First-principles data

Ti3N (P6322), (11-22) surface; DFT (r2SCAN); surface energy γ: 2.5 J m-2